DFT results

1. TiIr on an InAlAs₂(001) substrate: r2SCAN with HSE06 band edges (remark: this method failed its lab check) n-type barrier height 0.44 eV, p-type barrier height 0.92 eV
2. Ga(010) on Si2N2O(110) (sinoite structure): r2SCAN+rVV10 with HSE06 band edges n-type barrier height 4.12 eV
3. a-SiO₂/largely crystalline HfO₂ stack with a dipole layer of 50% Li/50% Sn oxide, 3.6×10¹⁴ cations cm⁻²: r2SCAN meta-GGA (remark: a learned potential made the glass; this method failed its lab check) threshold voltage shift -0.306 V, Δt (thickness added to the stack) 0.932 Å, excess energy per cation over the crystalline oxide 0.050 eV
4. cubic copper(I) iodide (110)/silicon carbide (110) (F-43m) interface: r2SCAN+rVV10 with HSE06 band edges valence-band edge of CuI above that of SiC 0.53 eV, conduction-band edge of CuI above that of SiC 0.87 eV
5. film of yttrium fluoride (010) on titanium nitride (100): r2SCAN+rVV10 (remark: this method missed its lab check) film's static dielectric constant along the surface normal 8.95
6. monolayer HfSe2 on Ni(100): r2SCAN+rVV10 with HSE06 band edges (remark: this method failed a lab check: a barrier's change between two contacts, against spectra) n-type barrier height 0.236 eV, p-type barrier height 0.90 eV
7. junction between SiGe (Ge content 65.625%) and SiSn (Sn content 12.5%), (001) orientation, at the in-plane lattice constant of Si₀.₇₅Ge₀.₂₅: HSE06 with spin–orbit coupling conduction-band edge of Si₀.₈₇₅Sn₀.₁₂₅ above that of Si₀.₃₄₃₇₅Ge₀.₆₅₆₂₅ -0.267 eV, valence-band edge of Si₀.₃₄₃₇₅Ge₀.₆₅₆₂₅ above that of Si₀.₈₇₅Sn₀.₁₂₅ 0.198 eV, theoretical band gap of Si₀.₃₄₃₇₅Ge₀.₆₅₆₂₅ 0.789 eV, theoretical band gap of Si₀.₈₇₅Sn₀.₁₂₅ 0.721 eV
8. film of V₃Ge(100) on lanthanum bromide (11-20): r2SCAN+rVV10 (remark: this method failed a lab check: work of separation) W_sep 0.87 J/m²
9. dititanium oxide (0001) contact on strontium zinc oxide (001): r2SCAN+rVV10 with HSE06 band edges (remark: this method failed a lab check: a barrier's change between two metals on one substrate) n-type barrier height 0.72 eV, p-type barrier height 3.14 eV
10. WRh₃ on a SiGe(001) substrate: r2SCAN with HSE06 band edges (remark: this method failed its lab check) n-type barrier height 0.74 eV, p-type barrier height 0.29 eV
11. film of hafnium nitride (100) on Na₄OI₂(001): r2SCAN+rVV10 minimum atom–atom distance between film and substrate 3.25 Å, interface dipole barrier 0.44 eV
12. HfGa₃ on a SiGe(110) substrate: r2SCAN meta-GGA interfacial energy σ 0.92 J/m²